Computed values

## monoclinic Hf3ZrCl8 (space group Cm)
rVV10 results
avg. distance from Zr to its 6 NNs: 2.635 Å
avg. distance from Hf to its 6 NNs: 2.614 Å